Calculated properties

## Al (Fm-3m), Au on Al's site at the coherent twin boundary on (111), relative to its site in the bulk
RPBE on rescaled r²SCAN geometries (VASP) results
remark: not checked against measurements
segregation energy in a hexagonally stacked layer 0.0 Å from the fault centre: -0.019 eV
segregation energy in a cubic-stacked layer 2.3 Å from the fault centre: 0.050 eV